First-principles data

PET-OMat-S (machine-learned potential) run on Ru2Mo (space group C2/m, #12), +3% uniaxial strain along [100] finished: mean atomic volume = 14.6 A^3/atom
GGA-PBEsol run on CdAg3 (space group Pnma) finished: mean atomic volume = 17.4 A^3/atom
r²SCAN run on Ag5Cu (space group Cmmm, #65), -1.5% biaxial strain in the (001) plane finished: mean atomic volume = 16.3 A^3/atom
MACE-MPA-0 (machine-learned potential) run on Hf2GeSiO8 (space group I-4, #82) finished: mean atomic volume = 10.3 A^3/atom
r²SCAN run on Heusler AlCo2Nb, at 4 GPa finished: mean atomic volume = 12.9 A^3/atom
rMS-RPBEl run on Ti3VN4 (space group Cmmm), -2.25% biaxial strain in the (001) plane finished: mean atomic volume = 9.1 A^3/atom
HSE run on ZnPt4Hf2Mg (space group R-3m, #166), +2.4% uniaxial strain along [0001] finished: mean atomic volume = 16.8 A^3/atom
GGA-PBEsol run on GaZnScO4 (space group R3m, #160), +1.2% biaxial strain in the (0001) plane finished: mean atomic volume = 11.4 A^3/atom